- GdOF in R-3m, (01-12) surface, ending in OF over Gd, from the bulk band edges: r²SCAN electron affinity 1.72 eV
- Al2Ca3P4 in No. 15, antisite Al on the P sublattice, Wyckoff position 8f (0.11, 0.33, 0.48): r2SCAN with HSE06 band edges (remark: further charges may be stable) unpaired electrons (charge +4) 0.00, unpaired electrons (charge +3) 1, unpaired electrons (charge +1) 1, unpaired electrons (charge 0) 2, unpaired electrons (charge -1) 1, unpaired electrons (charge -2) 0.00